DFT results

According to DFT (r2SCAN), Y2SiO4(CO3) [P-1] has a nearest-neighbour C–O distance of 1.28 Å, a nearest-neighbour Si–O distance of 1.61 Å and a nearest-neighbour Y–O distance of 2.25 Å.
At the DFT (r2SCAN) level, CaO6WZr [P-31c, #163] shows a nearest-neighbour W–O distance of 1.92 Å, a nearest-neighbour Zr–O distance of 2.09 Å and a nearest-neighbour Ca–O distance of 2.40 Å.
According to r²SCAN+rVV10, Cl6DyFr2K [Fm-3m, #225] has a nearest-neighbour Dy–Cl distance of 2.61 Å, a nearest-neighbour K–Cl distance of 2.94 Å and a nearest-neighbour Fr–Cl distance of 3.93 Å.
At the r²SCAN+rVV10 level, C6H8Cl4N4Pt [C2/c, #15] shows a nearest-neighbour N–H distance of 1.01 Å, a nearest-neighbour C–H distance of 1.08 Å, a nearest-neighbour C–N distance of 1.33 Å, a nearest-neighbour Pt–N distance of 2.02 Å and a nearest-neighbour Pt–Cl distance of 2.33 Å.
According to r²SCAN+U, Mn3O5F [C2/m] has a nearest-neighbour Mn–O distance of 1.85 Å and a nearest-neighbour Mn–F distance of 1.98 Å.
At the DFT (r2SCAN) level, Fe2PtW [P4/mmm, #123] shows a nearest-neighbour Fe–Pt distance of 2.63 Å and a nearest-neighbour W–Fe distance of 2.63 Å.
According to DFT (r2SCAN), Np2Se5 [P4_2/nmc, #137] has a distance between nearest selenium atoms of 2.66 Å and a nearest-neighbour Np–Se distance of 2.96 Å.
According to DFT (r2SCAN), Sc5CoAu4 [P4/mmm] has a nearest-neighbour Sc–Co distance of 2.79 Å and a nearest-neighbour Sc–Au distance of 2.92 Å.
At the r²SCAN+rVV10 level, C10H6Cl4O2P2 [P21] shows a nearest-neighbour C–H distance of 1.08 Å, a distance between nearest carbon atoms of 1.37 Å, a nearest-neighbour P–O distance of 1.47 Å and a nearest-neighbour P–Cl distance of 2.01 Å.
At the DFT (r2SCAN) level, AlMn8W3 [P3m1, #156] shows a distance between nearest manganese atoms of 2.33 Å, a nearest-neighbour W–Mn distance of 2.76 Å, a distance between nearest tungsten atoms of 2.76 Å and a nearest-neighbour Mn–Al distance of 2.80 Å.
According to DFT (r2SCAN), Ta2NbFe9 [R-3m] has a distance between nearest iron atoms of 2.38 Å, a nearest-neighbour Ta–Fe distance of 2.75 Å and a nearest-neighbour Nb–Fe distance of 2.77 Å.
According to DFT (r2SCAN), Ba12Au6Sb [Im-3] has a distance between nearest gold atoms of 2.94 Å, a nearest-neighbour Ba–Au distance of 3.20 Å and a nearest-neighbour Ba–Sb distance of 4.08 Å.
At the r²SCAN+rVV10 level, LaS2Br2 [C2/m] shows a distance between nearest sulfur atoms of 1.99 Å and a nearest-neighbour La–Br distance of 2.92 Å.
According to r²SCAN+rVV10, C8H9NO3 [P-1] has a nearest-neighbour H–N distance of 1.02 Å, a nearest-neighbour C–H distance of 1.08 Å, a nearest-neighbour C–O distance of 1.22 Å and a distance between nearest carbon atoms of 1.35 Å.
According to r²SCAN+rVV10, CsInNpCl6 [P312] has a nearest-neighbour Np–Cl distance of 2.61 Å, a nearest-neighbour In–Cl distance of 3.11 Å and a nearest-neighbour Cs–Cl distance of 3.43 Å.
At the DFT (r2SCAN) level, PdPtScSn [F-43m, #216] shows a nearest-neighbour Pd–Sn distance of 2.84 Å, a nearest-neighbour Sc–Pd distance of 2.84 Å and a nearest-neighbour Sc–Pt distance of 2.84 Å.
According to DFT (r2SCAN), F8LiNaYb2 [Cmcm, #63] has a nearest-neighbour Li–F distance of 1.87 Å, a nearest-neighbour Yb–F distance of 2.17 Å and a nearest-neighbour Na–F distance of 2.20 Å.
According to DFT (r2SCAN), Ag2F8LiRu [P2/m, #10] has a nearest-neighbour Li–F distance of 1.79 Å, a nearest-neighbour Ru–F distance of 1.89 Å and a nearest-neighbour Ag–F distance of 2.23 Å.
According to DFT (r2SCAN), AsIrY [P-62m, #189] has a nearest-neighbour Ir–As distance of 2.61 Å and a nearest-neighbour Y–As distance of 2.83 Å.
According to DFT (r2SCAN), K2O12Se4Zn3 [C2/c, #15] has a nearest-neighbour Se–O distance of 1.69 Å, a nearest-neighbour Zn–O distance of 1.95 Å and a nearest-neighbour K–O distance of 2.70 Å.
At the DFT (r2SCAN) level, Au8Ga [Immm, #71] shows a distance between nearest gold atoms of 2.84 Å and a nearest-neighbour Au–Ga distance of 2.87 Å.
According to DFT (r2SCAN), CLu2Te [P6_3/mmc, #194] has a nearest-neighbour Lu–C distance of 2.50 Å and a nearest-neighbour Lu–Te distance of 3.04 Å.
At the r²SCAN+U level, FeH6O12P3 [R-3c, #167] shows a nearest-neighbour H–O distance of 0.97 Å, a nearest-neighbour P–O distance of 1.51 Å and a nearest-neighbour Fe–O distance of 2.02 Å.
According to r²SCAN+rVV10, BrCa4PSe2 [P2/m, #10] has a nearest-neighbour Ca–P distance of 2.84 Å, a nearest-neighbour Ca–Se distance of 2.87 Å and a nearest-neighbour Ca–Br distance of 3.00 Å.